r2SCAN+rVV10 run on otherwise H-terminated 3C-SiC(001)-(2×1) surface, reaction SiHCl(g) → SiHCl* (addition to dangling bonds; the Si atom bridges the two sites) at the two atoms of one dimer (bare Si and bare Si), lateral cell area of 1.52 nm² (remark: other bonds change too; the product isn't quite the equation's) finished: ΔZPE of reaction (separated reactants → product) = 0.12 eV